DFT results

As substituting for Si at the Σ9 (221)[1-10] symmetric tilt grain boundary in fluorite CoSi2, most stable site, one solute atom per 1.27 nm² by r2SCAN => shortest As-Co distance from the solute 2.25 Å, shortest As-Si distance from the solute 2.34 Å, Bader charge of the As solute -0.42 e, Voronoi volume of the As solute 15.1 Å³